Simulation summary

| compound | space group | case | theory | result |
|---|---|---|---|---|
| Ba2LaSbO6 | C2/m, #12 | - | r²SCAN | net spin moment 0.00 Bohr magnetons per atom |
| CrTiO5 | P4/n | - | r²SCAN | net spin moment 0.00 Bohr magnetons per atom |
| LiV2O6H | P2/c, #13 | - | r2SCAN+rVV10 | density 3.42 g/cm3; energy relative to the most stable decomposition products 61 meV atom⁻¹; cohesive energy of the solid 5.35 eV/atom |
| potassium tetrabromoplatinate(II) | P4/mmm, #123 | - | r²SCAN | density 4.13 g/cm3; energy relative to the most stable decomposition products 12 meV atom⁻¹; cohesive energy of the solid 3.12 eV/atom |
| MgRhCuSn | F-43m, #216 | - | r2SCAN+rVV10 | density 8.28 g/cm3; energy relative to the most stable decomposition products 89 meV atom⁻¹; cohesive energy of the solid 4.14 eV/atom; density of states at the Fermi level 0.38 per eV per atom |
| PdZrSe2S2 | R-3m, #166 | treated as non-magnetic | r2SCAN+rVV10 | computed smallest valence-to-conduction band separation at the same k-point 0.99 eV |
| RbK2Ag3Bi2 | R-3m | - | r²SCAN | density 5.72 g/cm3; energy relative to the most stable decomposition products -12 meV atom⁻¹; cohesive energy of the solid 2.30 eV/atom |
| TlAlO2 | Pnma | - | r²SCAN | largest principal effective mass of holes 5.39 mₑ; VB1–VB2 splitting at the VBM 0.04 eV; smallest vertical gap to the next band up among states near the conduction band edge 0.00 eV; minimum splitting between the top two valence bands near the VBM 0.00 eV |